{"formula": "one Ir atom adsorbed on clean p(2×2)-reconstructed Si(100) with asymmetric dimers", "case": "including any reaction with the surface", "xc": "rev-vdW-DF2", "remark": "the same calculation in r2SCAN+rVV10 missed its lab check; an atom lies within the surface; it reacts with the surface, and a lower structure may well be missing", "E_bind vs. free atom (> 0 if bound) [eV]": 6.48}